Calculated properties

Crystal; System; Functional; Remark; Reaction threshold energy from thermochemistry at 0 K [eV]
dissociative attachment of a free electron to an isolated MoO molecule producing Mo and O⁻; -; B2GP-PLYP-D3(BJ)//ωB97X-D3(BJ); not checked against measurements; 4.08
gas-phase dissociative ionization e⁻ + Ru(PhEt)(C4H6) → Ru(PhEt) + 1,3-C4H6⁺ + 2 e⁻; PhEt: ethylbenzene, ligand: butadiene; r²SCAN-D4//ωB97X-D3(BJ); not checked against measurements; 12.31
gas-phase DEA channel TaCl5(py) + e⁻ → Cl⁻ + TaCl4(py); py: pyridine; B2GP-PLYP-D3(BJ)//ωB97X-D3(BJ); not checked against measurements; 0.34
dissociative electron attachment to gas-phase MoOFCl yielding Cl⁻ and MoOF; -; CCSD(T)//ωB97X-D3(BJ); "not checked against measurements; some of this molecule's thresholds have a large triples correction"; 0.76
gas-phase dissociative ionization e⁻ + CoCp(CO)(N2) → Co(CO)(N2)⁺ + Cp + 2 e⁻; -; PBE0-D3(BJ)//ωB97X-D3(BJ); "not checked against measurements; a ground state's spin is unsure"; 9.67
gas-phase ion-pair dissociation e⁻ + HfClBr → HfBr⁺ + Cl⁻ + e⁻; -; ωB97M-V//ωB97X-D3(BJ); "not checked against measurements; spin-contaminated"; 8.64
gas-phase dissociative electron attachment e⁻ + ZnEt(OiPr) → Zn(OiPr) + C2H5⁻; -; B2GP-PLYP-D3(BJ)//ωB97X-D3(BJ); not checked against measurements; 3.23
gas-phase dissociative electron attachment e⁻ + NbEtF4 → NbEtF3 + F⁻; -; r²SCAN-D4//ωB97X-D3(BJ); not checked against measurements; 2.28